DFT results

compound	space group	theory	remark	highest phonon wavenumber at q = 0 (without LO–TO splitting) [1/cm]
Mo3N4V3	P4mm	PET-OMat-S (machine-learned potential)	without LO-TO splitting	610